Simulation summary

* gas-phase electron-impact dissociative ionization e + Mg(CF<sub>3</sub>)Cl → MgCl⁺ + CF<sub>3</sub> + 2e: PBE0-D3(BJ)//ωB97X-D3(BJ) (remark: not checked against measurements) minimum energy thermochemically required for the reaction at 0 K 10.37 eV
* gaseous OsF4, name: osmium tetrafluoride: B2GP-PLYP-D3(BJ)//ωB97X-D3(BJ) (remark: the singlet is spin-contaminated, so the true gap may differ much; a ground state's spin is unsure) relative electronic energy of the singlet (quintet = 0) 0.54 eV
* ZrO<sub>2</sub> (polar orthorhombic, Pca2_1) co-doped with La on 3.12% and Y on 3.12% of cation sites, with charge-compensating vacancies on 1.56% of the O sublattice, fully relaxed Zr<sub>30</sub>LaYO<sub>63</sub> supercell, one special quasi-random structure: r²SCAN+rVV10 (remark: not checked against measurements) cell length a 5.287 Å, lattice constant b 5.077 Å, unit-cell parameter c 5.115 Å
* VN in P-6m2, Co migration by the vacancy mechanism, on V's site, paired with a vacancy of V: PBEsol on r²SCAN geometries (remark: not checked against measurements; activation energies built on it missed their lab check) E<sub>m</sub> in the (001) plane 2.30 eV, upper bound on the barrier to 3D long-range migration, E<sub>m</sub> 2.98 eV, E<sub>saddle</sub>,max (solute hops) − E<sub>min</sub> (solute–vacancy pair) 2.07 eV
* the aqueous oxidation of the Si-As bond of SiH2(OH)-AsH2 (a cluster model of arsenic-doped silicon) by peracetic acid, 3 further explicit waters, etchant at 1 mol/L, multistep oxidation: PBE0-D3(BJ)/SMD//B3LYP-D4 (remark: this method missed its lab check) complexation free energy at 25 °C (reactant complex minus separated reactants) 16.3 kJ mol⁻¹, Gibbs energy of the first transition state relative to the separated reactants (As-O forms and O-O breaks, 25 °C) 73.3 kJ/mol, Gibbs energy of the first intermediate relative to the separated reactants (with the bond whole after the oxidant has split, 25 °C) -236.6 kJ/mol, free energy of the second transition state (formation of the Si–O bond) relative to the isolated reactants at 25 °C -220.1 kJ mol⁻¹, Gibbs energy of the second intermediate relative to the separated reactants (adduct after the oxidant has split, 25 °C) -244.7 kJ/mol, G<sub>rel</sub> of the 3rd TS (Si-As bond-breaking step, T = 25 °C, zero at isolated reactants) -226.9 kJ mol⁻¹
* reaction Rh(acac)3* → Rh(CH3C(O)CHC(CH2)O)(acac)2* + H* on Rh(111) precovered with 5.1 H per nm², 1.57 nm² cell, acac: acetylacetonate: harmonic transition-state theory on optB88-vdW//rev-vdW-DF2 (remark: the same calculation in rev-vdW-DF2 missed its lab check on clean surfaces' barriers; may be too fast, as any rise to the separated fragments isn't counted) log10 k<sub>f</sub>(200 °C) in s⁻¹ 8.0, log10 k<sub>f</sub>(300 °C) in s⁻¹ 8.8, log10 k<sub>f</sub>(400 °C) in s⁻¹ 9.4
* Ni6/MoS<sub>2</sub> monolayer, freestanding, with 1 in 16 top S atoms vacant, most favorable adsorption geometry found, cluster unreacted with the surface: DFT-PBEsol (remark: the same calculation in r2SCAN+rVV10 missed its lab check; each separated part has a vacancy of its own; rests on an intact structure that is metastable against reacting with the surface; the flat form isn't level) detachment energy of one atom to an isolated adatom -0.52 eV
* gas-phase dissociative electron attachment e⁻ + Ru(allyl)2 → Ru(allyl)⁻ + allyl: PBE0-D3(BJ)//ωB97X-D3(BJ) (remark: not checked against measurements; a ground state's spin is unsure; lacks the spin-orbit correction) minimum energy thermochemically required for the reaction at 0 K 2.69 eV
* α-AlF3(01-12) at its fivefold site, reaction Al(NMe2)* + F* + Ga(NMe2)3(g) → Al(NMe2)2* + GaF(NMe2)2(g) at a top Al atom (originally bonded to 5 F), 1.92 nm² cell: r²SCAN+rVV10 (remark: not checked against measurements; a state may be metastable) reaction energy ΔE for taking up the ligand 1.05 eV
* SiC in F-43m, recoiling C atom, bonded to 4 Si, 184-atom cell at 0 K, kicked about 3° off [100], 52° from pointing at a bonded neighbour, on a line that passes 0.2 Å from the C atom 4.3 Å ahead, one trajectory after a recoil of 18.8 eV: r²SCAN molecular dynamics potential energy increase ΔU with respect to the ideal lattice after 2.59 fs 2.27 eV, potential energy increase ΔU with respect to the ideal lattice after 3.24 fs 3.34 eV, potential energy increase ΔU with respect to the ideal lattice after 5.26 fs 6.67 eV, potential energy increase ΔU with respect to the ideal lattice after 7.49 fs 9.22 eV, potential energy increase ΔU with respect to the ideal lattice after 10.99 fs 10.54 eV, potential energy increase ΔU with respect to the ideal lattice after 16.26 fs 12.17 eV
* O<sub>2</sub> interstitial in amorphous In-Ga oxide with a cation ratio of In:Ga = 1:2, adjacent to a void, where the charge 0 state is a triplet O<sub>2</sub> molecule with no metal bound to either O: DFT-HSE06 (remark: a learned potential made the glass; not checked against measurements, and a related check on crystals missed; one site in one model; includes a lasting rearrangement of the glass) effective electron–electron correlation energy U 0.24 eV
* hydroxylated monoclinic ZrO<sub>2</sub>(-111) with 4.5 bridging OH nm⁻², tetrakis(dimethylamido)zirconium adsorbed, cell footprint 1.33 nm², gas pressure set to 10 Pa: transition-state theory on optB88-vdW//r²SCAN+rVV10 (remark: not checked against measurements; includes a rearrangement of the surface) base-10 logarithm of the equilibrium fractional coverage of the intact adsorbate at 250 °C, without reactions 0.0
* gaseous Ru(allyl)(cod), name: (allyl)(1,5-cyclooctadiene)ruthenium: ωB97X-D3(BJ) zero-point energy 6.931 eV
* Si2N2O in Cmc21, Al on Si's site next to interstitial H, charge -1, spin 1/2, about C1 symmetry, nucleus: Si with 1 O at 1.64 Å and 3 N at 1.68 to 1.74 Å, 3.1 Å from the atom with the most spin: DFT-HSE06 (remark: this charge is never the stable one) ∫(ρ↑ − ρ↓) dV over the atom's Voronoi cell 0.001 electrons, d-projected spin magnetization within the atom's PAW sphere 0.001 electrons
* SiC adsorbed on Mo(110): rev-vdW-DF2 (remark: this method missed its lab check) formation energy relative to CH<sub>4</sub>(g), SiH<sub>4</sub>(g) and H<sub>2</sub>(g) 0.06 eV
* In-Ga-Zn oxide (amorphous, 1:2:1 metal atomic ratio), O atom (bonded to 2 Ga and 1 Zn; 3.34 Å from the defect) at an O vacancy (charge +2; the missing O was bonded to 2 Ga and 1 Zn; nearest metals Zn at 2.2 Å, Ga at 2.3 Å, Ga at 2.3 Å, Ga at 3.0 Å and Ga at 3.2 Å): DFT-r2SCAN (remark: not checked against measurements; a learned potential made the glass; without the cell's charged background, about 0.2 eV higher per unit of positive charge; with the core hole its sign may differ) O 1s binding energy shift without final-state effects, relative to the O average in the defect-free film 0.14 eV, ΔE<sub>B</sub>(O 1s, initial state) with respect to the same site in the defect-free cell 0.07 eV
* reaction Mo(N(CH3)2)3(NH2)* → Mo(N(CH3)2)3(NH)* + H* on Mo/N-terminated β-Mo2N(001): optB88-vdW//rev-vdW-DF2 (remark: the same calculation in rev-vdW-DF2 missed its lab check) E<sub>TS</sub> − E<sub>IS</sub>, with the adsorbed reactant as initial state 0.93 eV
* titanium-doped ZrO<sub>2</sub> in the polar Pca2_1 phase, Ti on 6.25% of cation sites, (001) film, +3% biaxial strain, Zr<sub>30</sub>Ti<sub>2</sub>O<sub>64</sub> SQS cell, single domain, axis 1 = long axis, axis 3 ∥ P (fluorite reference): r²SCAN+rVV10 (remark: not checked against measurements) stiffness tensor element c<sub>11</sub> 141 GPa, stiffness tensor element c<sub>22</sub> 328 GPa, stiffness tensor element c<sub>33</sub> 328 GPa, stiffness tensor element c<sub>23</sub> 104 GPa, stiffness tensor element c<sub>13</sub> 42 GPa, stiffness tensor element c<sub>12</sub> 22 GPa
* an O vacancy near the interface of amorphous HfO2 on amorphous SiO2, 2.7 Å into the amorphous HfO2 from interface 1, at a site bonded to 3 Hf: HISS (remark: one site in one model; not converged with the cell's size; the same calculation in HSE06 missed its lab check) defect level (+1/0) above E<sub>V</sub> of a-HfO<sub>2</sub> 5.06 eV
* TiBr<sub>3</sub>(a) → TiBr<sub>2</sub>(a) + Br(a) on TiN(100)-N/Ti: harmonic transition-state theory on r²SCAN+rVV10//rev-vdW-DF2 (remark: the same calculation in rev-vdW-DF2 missed its lab check on barriers) log10 k<sub>f</sub>(200 °C) in s⁻¹ 4.6, log10 k<sub>f</sub>(300 °C) in s⁻¹ 6.0, log10 k<sub>f</sub>(400 °C) in s⁻¹ 7.0, base-10 logarithm of the per-site reverse rate constant in s⁻¹ at 300 °C and unit coverages 9.9
* amorphous Si<sub>3</sub>N<sub>4</sub> film surface with NH<sub>2</sub> and NH site densities of 4.3 and 4.3 nm⁻², respectively, p-toluidine adsorbed, slab cell with a surface area of 1.16 nm²: transition-state theory on ωB97M-V//r²SCAN+rVV10 (remark: not checked against measurements; one patch of a glass that a learned potential made; the slab has a lower form) Arrhenius E<sub>a</sub> for molecular desorption at 250 °C 0.83 eV, decadic logarithm of the molecular desorption rate constant in s⁻¹ at 150 °C 8.0, decadic logarithm of the molecular desorption rate constant in s⁻¹ at 250 °C 9.9, decadic logarithm of the molecular desorption rate constant in s⁻¹ at 350 °C 11.2, decadic logarithm of the molecular desorption rate constant in s⁻¹ at 450 °C 12.1
* BHBr on W(110): RPBE//rev-vdW-DF2 (remark: the same calculation in rev-vdW-DF2 missed its lab check) formation energy relative to BH<sub>3</sub>(g), HBr(g) and H<sub>2</sub>(g) -2.59 eV
* Ga-Nb co-doped m-ZrO<sub>2</sub> (P21/c), 12.5 cat% Ga and 12.5 cat% Nb, fully relaxed Zr<sub>24</sub>Ga<sub>4</sub>Nb<sub>4</sub>O<sub>64</sub> supercell, one special quasi-random structure: r²SCAN+rVV10 density 5.853 g/cm3, effective polar optical phonon frequency 333 cm-1
* Hf single atom on free-standing 1H-phase MoS<sub>2</sub> monolayer with one Nb dopant occupying one Mo site: RPBE on r²SCAN+rVV10 geometries (remark: the same calculation in r2SCAN+rVV10 missed its lab check) saddle-point energy for passing through, measured from the free-atom limit -0.39 eV, relative energy of the pass-through transition state (zero: adatom on pristine sheet) 1.54 eV
* bare Au(111) surface, ordered monolayer of the phosphonic acid C10H6F17O3P (R-PO(OH)2 → RPO3H* + ½ H2, R = 1H,1H,2H,2H-perfluorodecyl), molecular coverage 2.29 nm⁻², 1 per periodic cell: optB88-vdW on rev-vdW-DF2 geometries (remark: not checked against measurements; noisy by about 0.05 eV; without the herringbone reconstruction) work function of the bare surface 5.50 eV
* non-crystalline HfO<sub>2</sub> with 6.7 surface OH groups per square nanometer, reaction [C6H5S]* + HfCp(NMe2)3 → NMe2* + [C6H5S]Hf(C5H5)(NMe2)2 (HfCp(NMe2)3 = (cyclopentadienyl)tris(dimethylamido)hafnium) at a full inhibitor layer of benzenethiol (bound by PhSH + OH* → C6H5S* + H2O; 4.2 per nm²), slab cell with a surface area of 1.19 nm²: rev-vdW-DF2//r²SCAN+rVV10 (remark: not checked against measurements; one patch of a glass that a learned potential made) energy of the adsorbed products relative to the separated reactants -0.62 eV, reaction energy from the separated reactants to the separated products 0.07 eV
* interstitial H near the interface of amorphous HfO2 on amorphous InGaZn4O7, 2.7 Å into the amorphous HfO2 from interface 1, bonded to 1 O at charge +1, bonded to 1 Ga + 1 Zn at charge -1: HISS (remark: one site in one model; one charge is only metastable; its depth differs with its charge; the same calculation in HSE06 missed its lab check) defect level (+1/-1) above E<sub>V</sub> of a-InGaZn<sub>4</sub>O<sub>7</sub> 4.13 eV
* TiSi<sub>2</sub>(s) formation via TiF<sub>4</sub>(g) + 12 SiH<sub>2</sub>Cl<sub>2</sub>(g) → TiSi<sub>2</sub>(s) + 8 SiHCl<sub>3</sub>(g) + 2 SiF<sub>2</sub>(g) + 8 H<sub>2</sub>(g): r²SCAN+rVV10//rev-vdW-DF2 (remark: this method missed its lab check, putting depositions too far uphill) ΔE<sub>elec</sub> of reaction 1.86 eV, Gibbs free energy change at 200 °C for gaseous reactants and products each at 1 bar -0.76 eV, Gibbs free energy change at 300 °C for gaseous reactants and products each at 1 bar -1.23 eV, Gibbs free energy change at 400 °C for gaseous reactants and products each at 1 bar -1.71 eV
* wurtzite Al0.83Sc0.17N with Gd on 8.33% of the cation sites, stress-free, one quasi-random Al36Sc8Gd4N48 cell: r²SCAN+rVV10 ECN(Al) 4.0, average bond distance of Al to its bonded neighbors 1.909 Å, ECN(Gd) 4.1, average bond distance of Gd to its bonded neighbors 2.221 Å, ECN(Sc) 3.9, average bond distance of Sc to its bonded neighbors 2.076 Å
* short-circuited RuAl(110)/ZrO<sub>2</sub>(001)/RuAl(110) capacitor with a ferroelectric Pca2_1 film, 8 cation layers, mismatch taken up by straining the CsCl-type RuAl, abrupt interfaces, no domain walls, P = 0 taken at cubic fluorite: r²SCAN+rVV10 (remark: not checked against measurements) minimum in-plane principal strain applied to the electrode to match the film (positive for tension) 2.1 %, first principal strain ε<sub>1</sub> of the electrode lattice-matched to the film (tension positive) 3.9 %
* non-crystalline SiO<sub>2</sub> with 4.1 surface OH groups per square nanometer, reaction O-H* + Mo(cht)(CO)3 → O-Mo(CO)3(cht·H)* (Mo(cht)(CO)3 = tricarbonyl(cycloheptatriene)molybdenum) at a full inhibitor layer of (dimethylamino)trimethylsilane (bound by SiMe3(NMe2) + H* → SiC3H9* + C2H7N; 2.8 per nm²), less one molecule per cell,, cell footprint 1.45 nm², gas pressure set to 10 Pa: transition-state theory on HSE06-D3(BJ)//r²SCAN+rVV10 (remark: not checked against measurements; from a constrained structure, not a true saddle; one patch of a glass that a learned potential made; the slab has a lower form; with estimated vibrations) Arrhenius activation energy for reaction from the adsorbed state (250 °C) 1.50 eV, decadic logarithm of the rate coefficient in s⁻¹ for reaction out of the adsorbed state at 250 °C -1.9, log10 of the reverse rate constant in s⁻¹ at 250 °C 5.5, log10 of the site-normalized forward reaction rate in s⁻¹ at 250 °C, treating the reaction as irreversible -8.7
* reactant complex of the gas-phase oxidative addition Ru(tmm)(CO)2 + Si2H6 → Ru(SiH3)2(tmm)(CO)2, singlet; tmm: trimethylenemethane: ωB97X-D3(BJ) entropy change from the isolated reactants at 298 K and 1 bar -165.1 J/(mol K), Ru–H distance for the extra bond between the two reactants 1.67 Å, Mayer bond order of the additional Ru–H bond between the two reactants 0.44, Hirshfeld partial charge summed over the first reactant's atoms 0.10 e